NaSr3Pd [I4mm] by r2SCAN+SOC -> formation energy -0.2 eV per atom
Ag8 In5 Ni1 [Amm2] by MACE-MPA-0 (machine-learned potential) -> formation energy 0.0 eV per atom
C4 Cr1 Hf1 Nb2 [C2/m] by MACE-MPA-0 (machine-learned potential) -> formation energy -0.5 eV per atom
Pt4 Sc5 Si1 [P4/mmm] by r2SCAN+rVV10 (remark: doubtful: it includes the strain energy of another functional's geometry) -> formation energy -1.2 eV per atom